First-principles data

Q: What does r2SCAN+U give for La2Cu2O5 in P42/m?
A: The bulk modulus B_0 is 139 GPa.

Q: What does r2SCAN give for KCoO₂ in P1?
A: The bulk modulus B_0 is 33 GPa.

Q: What does r2SCAN give for Mn₁₁W₃N₁₄ in C2?
A: The bulk modulus B_0 is 128 GPa.

Task: estimate the r2SCAN result for Cr₂PoTe₂ in C2/c.
Answer: bulk modulus B_0 43 GPa